compound & symmetry & case & theory & lowest optical-branch frequency at the BZ center (negative for an imaginary mode) [cm^-1] \\
\hline
WPtNi$_2$ & I$\bar{4}$m2, tetragonal & - & MACE-MPA-0 (machine-learned potential) & 137.9 \\
Sn$_3$S$_5$Se & P31m, trigonal & +0.75% biaxial strain in the (0001) plane & PET-OMAD-S+D3(BJ) (machine-learned potential) & 62.59 \\